We ran r²SCAN with HSE06 band edges on an interstitial Ag atom (Ag_i) in monoclinic ZrO2 (space group P2_1/c) (remark: a lower state may be missing) and found that its zero phonon line (electron capture at charge +2) is 3.53 eV, its relaxation energy (electron capture at charge +2) is 1.31 eV, its mean phonon energy (electron capture at charge +2) is 56 meV, its classical barrier to nonradiative capture (electron capture at charge +2) is 0.94 eV and its emission width at 300 K (electron capture at charge +2) is 0.71 eV.